At the DFT (LDA) level, rutile TiO2 with 1 Al for Ti and 1 Ta for Ti in 8 formula units (lowest arrangement found, (101) film clamped to the lattice of RuO2, space group P1, the ideal rutile cell's axes, single domain at 0 K and fixed strain) (remark: the same calculation in r2SCAN+rVV10 missed its lab check; for one orientation of the dopants; r2SCAN+rVV10 missed a lab check of how strain shifts anatase's soft mode; undoped rutile TiO2 comes out much too soft) shows an out-of-plane induced polarization at 1 MV/cm (softer sense) of 9.47 μC/cm² and an energy stored per unit volume at a through-thickness field of 1 MV/cm of the softer polarity of 4.82 J/cm³.

According to HSE06 (relaxed in HSE06), O interstitial in amorphous InGaZnO₄ (at a site where it rests at charge 0 as a peroxide ion, with O bonded to Ga at 1.94 Å, In at 2.21 Å, and O bonded to In at 2.10 Å, Zn at 2.17 Å, Fermi level at the conduction band minimum, against ½O2) (remark: a learned potential made the glass; not checked against measurements, and a related check on crystals missed; one site in one model) has a defect formation energy, q = 0 of 0.99 eV, a defect formation energy, q = -1 of 0.00 eV and a defect formation energy, q = -2 of -1.58 eV.

At the r2SCAN + transition-state theory with a kT/h prefactor level, O-vacancy defect near the interface of an amorphous HfO₂ film on amorphous InGaZnO₄ (1.1 Å into the amorphous HfO2 from interface 1, total charge +2, reaction: H in the O vacancy + H on a nearby anion → the vacancy + H2) (remark: one path at one site in one model; not checked against measurements) shows a log₁₀ of the forward reaction rate (s⁻¹) including zero-point energy at 125 °C of 6.7 and a log₁₀ of the forward reaction rate (s⁻¹) including zero-point energy at 400 °C of 9.5.

At the HSE06+rVV10 on r2SCAN+rVV10 geometries level, Cr adatom on a free-standing 1H-MoTe₂ monolayer containing a single top-layer Te vacancy (as adsorbed, incident from above, supercell with 62 atoms in the sheet) shows a highest occupied eigenvalue aligned to the electrostatic vacuum potential on the atom's side of -5.14 eV and an energy of the lowest unoccupied state referenced to the atom-side vacuum level of -4.09 eV.

At the rev-vdW-DF2//r2SCAN+rVV10 level, HNEtMe adsorbed on amorphous SiO2 with 4.1 OH per nm² (non-dissociative adsorption, θ = 0.69 nm⁻²) (remark: the same calculation in r2SCAN+rVV10 missed its lab check; one small patch, and a learned potential made the glass; the surface is metastable, as it has a lower form; at best metastable, as a reacted form is lower in r2SCAN+rVV10) shows an adsorption energy, negative when adsorption is favourable of -1.05 eV.

According to DFT-HSE06, S_O in wurtzite beryllia (chemical potentials referenced to the elemental phases) (remark: not checked against measurements) has a defect formation energy at the valence band maximum (q = -2) of 24.15 eV.

According to B2GP-PLYP-D3(BJ)//ωB97X-D3(BJ), the gas-phase dissociation Ir(MeCp)(C2H4)2 → Ir(C2H4)2 + MeCp (remark: not checked against measurements) has a bond strength (BDE, 0 K) of 4.05 eV.

According to PBE0-D3(BJ), the gas-phase reaction Ru(PhEt)(cod) → Ru(cod) + PhEt (PhEt: ethylbenzene, cod: 1,5-cyclooctadiene) has a d_min(Ru-C) to the leaving ligand in the reactant of 2.180 Å, a largest Ru-C separation between the centre and the leaving ligand in the reactant of 2.260 Å, a total Mayer-Wiberg bond order to the leaving ligand of 1.67, a total Bader charge of the departing ligand in the reactant complex of -0.15 e and an electronic dissociation energy to frozen fragments of 296 kJ/mol.

According to PBEsol on rescaled r2SCAN geometries, the W-H pair (W on Cu's site and interstitial H) in copper [Fm3̄m, no. 225] (108-atom host supercell) (remark: not checked against measurements) has a binding energy E_b in the most energetically favorable arrangement identified (positive values indicate attraction) of 0.120 eV.

At the HSE06 on r2SCAN geometries level, an In atom (bonded to 6 O; 3.17 Å from the defect) at interstitial H (charge -1; as a hydroxyl; nearest metals In at 2.6 Å, In at 2.8 Å, Zn at 2.8 Å, In at 2.9 Å and Zn at 3.0 Å) in amorphous In-Ga-Zn oxide (In:Ga:Zn = 4:2:3) (remark: such values missed their lab check, which had only other elements; a learned potential made the glass; it may ionize in a larger cell; metals trap two of the electrons, and in HSE06 such forms are almost never as stable as charge +1) shows an indium-115 quadrupolar coupling C_Q of 252 MHz.

According to DFT (LDA), Mg-doped polar orthorhombic Hf₀.₅Zr₀.₅O₂ (Pca2₁) with Mg on 6.25% of cation sites and charge-compensating vacancies on 3.12% of O sites (no applied stress, one quasirandom Hf₁₅Zr₁₅Mg₂O₆₂ supercell, lowest-energy route found for polarity inversion of 32 f.u., path unconstrained) (remark: not checked against measurements) has a ferroelectric switching barrier of 20.7 meV per formula unit.

At the HSE06 on r2SCAN geometries level, an In atom (with a share of the trapped electrons; neighbours O at 2.12, 2.13, 2.27, 2.48 and 2.52 Å; nearest metal In at 2.98 Å; 3.8 Å from the defect) at interstitial H (charge -1; as a hydroxyl; nearest metals In at 2.6 Å, In at 2.8 Å, In at 2.8 Å, In at 2.9 Å and Ga at 3.0 Å) in amorphous In-Ga oxide (In:Ga = 3:1) (remark: such values missed their lab check, which had only other elements; a learned potential made the glass; the structure isn't a minimum in HSE06; it may ionize in a larger cell; metals trap two of the electrons, and in HSE06 such forms are almost never as stable as charge +1; includes a lasting rearrangement of the glass; the sign means little, as η is near 1) shows an indium-115 quadrupolar coupling C_Q of 240 MHz and an asymmetry parameter η of the electric field gradient tensor of 0.88.

According to CCSD(T)//ωB97X-D3(BJ), the gas-phase dissociative ionization e⁻ + AlOCl → AlCl⁺ + O + 2 e⁻ (remark: not checked against measurements) has a thermodynamic energy threshold E_thr at 0 K of 13.59 eV.

At the r2SCAN+rVV10 level, monoclinic (P21/c) HfO2 with Al on 12.5% of the cation sites and compensating vacancies on 3.12% of the O sites, with the dopants clustered on neighbouring sites (unstrained Hf₂₈Al₄O₆₂ supercell) shows a CN_eff(Al) of 5.1, an average bond distance of Al to its bonded neighbors of 1.907 Å, a CN_eff(Hf) of 6.5, an average bond distance of Hf to its bonded neighbors of 2.115 Å, a CN_eff(O) of 3.3 and an average bond distance of O to its bonded neighbors of 2.087 Å.

At the r2SCAN+rVV10 level, AlMe3 adsorbed on bare bixbyite In2O3(111) (coverage 0.56 per nm², intact) (remark: at best metastable, as a reacted form is lower in r2SCAN+rVV10) shows a surface distortion energy of 0.48 eV, a deformation energy of the adsorbate of 1.50 eV, an interaction energy of adsorbate and substrate frozen in their adsorbed geometries of -4.43 eV and a nonlocal correlation contribution to the adsorption energy (dispersion) of -0.39 eV.

At the LAK on r2SCAN geometries level, a Ga atom (bonded to 4 O at 1.83 to 1.86 Å) (the higher in coupling of 2 such) in amorphous phase of In-Ga-Zn-O with 2:3:1 cation stoichiometry (pristine structure from quench run 1) (remark: such values missed their lab check; a learned potential made the glass) shows a ⁷¹Ga quadrupole coupling constant (C_Q) of 10.5 MHz.

At the DFT-PBEsol level, Pt_6/TaC(100) (clean surface) (lowest-energy structure found, unreacted with the surface) (remark: the same calculation in r2SCAN+rVV10 missed its lab check; a larger cell may hold a lower, longer shape) shows an energy cost of splitting off one atom as an isolated adatom of 0.68 eV.

According to LAK on r2SCAN geometries, an In atom (bonded to 5 O; 3.24 Å from the defect) at an O vacancy (charge +2; the missing O was bonded to 2 In and 1 Zn; nearest metals In at 1.9 Å, Zn at 2.0 Å, In at 2.2 Å, In at 3.0 Å and In at 3.2 Å) in amorphous indium-zinc oxide (5:1 In:Zn) (remark: such values missed their lab check, which had only other elements; a learned potential made the glass; the structure isn't a minimum in HSE06) has an indium-115 quadrupolar coupling C_Q of 201 MHz.

According to TASK, an O vacancy with added 2 H near the interface of amorphous SiO₂ on amorphous InGaZnO₄ (model 2) (distance from interface 2 into the amorphous SiO₂: 1.8 Å) (remark: one site in one model; one charge is only metastable; the same calculation in HSE06 missed its lab check) has a +2/+1 trap level above the valence band edge of amorphous InGaZnO₄ of 3.49 eV.

According to transition-state theory with Eckart tunneling on r2SCAN-D4//ωB97X-D3(BJ), the ligand redistribution SiBr₄(g) + SiH₃N(CH₃)₂(g) → SiBr₃N(CH₃)₂(g) + SiH₃Br(g) (remark: not checked against measurements; part of the path wasn't followed, so the barrier may be higher) has a decadic logarithm of the reaction rate constant in cm³ per molecule per second at 100 °C in the high-pressure limit of -27.6, a decadic logarithm of the reaction rate constant in cm³ per molecule per second at 200 °C in the high-pressure limit of -25.1, a decadic logarithm of the reaction rate constant in cm³ per molecule per second at 300 °C in the high-pressure limit of -23.5 and a decadic logarithm of the reaction rate constant in cm³ per molecule per second at 400 °C in the high-pressure limit of -22.3.

According to r2SCAN+rVV10, monoclinic HfO₂ (P21/c) alloyed with In and Ta at 3.12% and 3.12% of the metal sites, respectively (stress-free, Hf₃₀InTaO₆₄ SQS supercell, one configuration) (remark: not checked against measurements) has a calculated energy band gap (counting any defect levels) of 4.14 eV.

According to r2SCAN+rVV10, an unsupported MgO(110) film (NaCl structure, Fm-3m, 10 cation layers) (under -2% biaxial strain, clean surfaces) (remark: not checked against measurements) has a mean bond length in cation plane 1 from each surface, averaged over both sides of 2.022 Å, a mean bond length in cation plane 2 from each surface, averaged over both sides of 2.059 Å, a mean bond length in cation plane 3 from each surface, averaged over both sides of 2.072 Å, a mean bond length in cation plane 4 from each surface, averaged over both sides of 2.071 Å and a mean bond length in cation plane 5 from each surface, averaged over both sides of 2.071 Å.

According to DFT-r2SCAN, N_O-Si_Al in α-aluminium oxide (charge 0, C1 symmetry, atom: the defect's N, with 1 Si and 3 Al as neighbours) has an on-site force constant along the stiffest axis (all other atoms fixed) of 39.8 eV/Å², a self-force constant along the middle principal axis with the rest of the lattice frozen of 28.2 eV/Å² and a smallest eigenvalue of the on-site force-constant matrix with all other atoms held fixed of 16.3 eV/Å².

At the rev-vdW-DF2 level, substitutional Cl at the Si site 5.0 Å below the Ni/Si-terminated NiSi(010) surface (lattice parameters b < a < c) shows a height of the chlorine atom over the uppermost atoms of the pristine surface of -4.93 Å, an off-centre displacement of the chlorine atom of 0.18 Å, a distance between Cl and the closest Ni atom of 2.24 Å, an AIM atomic charge q_Cl of -0.51 e and a maximum host-atom displacement of 0.17 Å.

At the r2SCAN-D4/SMD//B3LYP-D4 level, the aqueous cleavage of the Si-O bond of Si(OH)2F-OSiH3 (a cluster model of SiO2) by H2PO4⁻ (3 further explicit waters, etchant at 1 mol/L, associative path) (remark: this method missed its lab check; in ωB97M-V/SMD it lies below a neighboring minimum, so is no barrier from that side) shows a relative free energy of the second transition structure (H transfer) at 25 °C, with the sum of the isolated reactants set to zero of 29.4 kJ/mol.

At the DFT-r2SCAN level, the Σ17 (410)[001] symmetric tilt grain boundary in rutile TiO2 (remark: not checked against measurements) shows an ideal work of cleavage of the bulk crystal on the GB planes of 2.42 J/m².

According to DFT-r2SCAN, ZrO₂ in the tetragonal P42/nmc structure with Ba replacing 6.25% of the cations, charge-balanced by vacancies on 3.12% of the O sites (epitaxial constraint: polar phase (111), biaxial strain +2%, orientation of lowest energy for this phase, 1 SQS, Zr₃₀Ba₂O₆₂) (remark: not checked against measurements; the tetragonal cell is distorted, and is tetragonal only on average) has a shortest pseudocubic lattice parameter of 5.175 Å, a median of the three pseudocubic lattice parameters of 5.188 Å and a long-axis lattice parameter of the pseudocubic cell of 5.273 Å.

According to DFT-r2SCAN, a Zn atom (bonded to 4 O and 1 H; to 5 O without the defect; 2.11 Å from the defect) at an O vacancy holding two H (charge 0; as two H on metals; the missing O was bonded to 1 Ga and 3 Zn; nearest metals Ga at 1.8 Å, Zn at 2.0 Å, Zn at 2.2 Å, Zn at 2.2 Å and Ga at 3.0 Å) in amorphous phase of In-Ga-Zn-O with 1:3:2 cation stoichiometry (remark: such values missed their lab check; a learned potential made the glass) has a C_Q(⁶⁷Zn) of -32.9 MHz and an asymmetry parameter η of the electric field gradient tensor of 0.78.

According to r2SCAN+rVV10//rev-vdW-DF2, Al(C₂H₅)F₂ on Al-terminated γ-TiAl(110) (remark: the same calculation in rev-vdW-DF2 missed its lab check on binding energies; the slab's lower magnetic state isn't used) has an adsorption free energy in the harmonic approximation at 200 °C and 10 Pa of -0.88 eV, an adsorption free energy in the harmonic approximation at 300 °C and 10 Pa of -0.60 eV and an adsorption free energy in the harmonic approximation at 400 °C and 10 Pa of -0.33 eV.

According to transition-state theory on PBEsol, the manganese adatom on graphene (remark: the same calculation in r2SCAN+rVV10 missed its lab check on barriers; the prefactor is assumed, and may be tenfold off) has an adatom hop rate per path along the easy diffusion direction at 25 °C of 6e+10 s⁻¹ and an adatom hop rate per path along the easy diffusion direction at 100 °C of 1.9e+11 s⁻¹.

At the B2GP-PLYP-D3(BJ)//ωB97X-D3(BJ) level, the gas-phase dissociative electron attachment e⁻ + Co(CO)2(NO)(CNMe) → Co(CO)(NO)(CNMe)⁻ + CO (CNMe: methyl isocyanide) (remark: not checked against measurements; the double hybrid and the other functionals disagree) shows a thermodynamic energy threshold E_thr at 0 K of 1.21 eV.

At the PBEsol on HSE06 geometries level, Ruᵢ in baddeleyite-type hafnium dioxide (charge +1, spin 1/2, about Ci symmetry, nucleus: Ru with 4 O at 2.06 to 2.07 Å and 2 Hf at 2.52 Å, part of the defect and with the most spin) (remark: transition-metal guests' couplings missed their lab check; the orbital term is left out, and may be large) shows an isotropic HFCC of ¹⁰¹Ru of -168 MHz and a dipolar hyperfine coupling T of ruthenium-101 (A∥ = a_iso + 2T) of -26.5 MHz.